DFT results

| compound | system | method | remark | net growth per cycle of nickel at a deposition temperature of 200 °C [atoms/nm²] | net growth per cycle of silicon at a deposition temperature of 200 °C [atoms/nm²] |
|---|---|---|---|---|---|
| thermal ALD of Ni2Si on Ni-terminated δ-Ni2Si(100) (axes b < a < c) from NiCp2, then Si2H6 | doses: 10 Pa for 2 s then 100 Pa for 10 s, with 5 s purges | a mean-field microkinetic model on rev-vdW-DF2 (worse than guessing on published processes) | this model missed its lab check; the model has no sink for the precursor's carbon, so any that stays limits growth; saturation is unsure, as dense layers rebuild the surface; no growth of Ni2Si, with solid SiC favoured; that may be false, as this functional puts deposition too far uphill; not yet steady | 0.0060 | 0.012 |